Computed values

Formula; System; Theory; Ground-state Bader charge of N [e]; N Bader charge variation ΔQ with respect to the perfect lattice [e]
β-trisilicon tetranitride; Ge incorporated on the Si sublattice (Ge_Si), charge -2, atom: N with 2 Si at 1.69 Å and 1 Ge at 2.01 Å, 1.8 Å from the defect; DFT (r2SCAN); -2.15; 0.18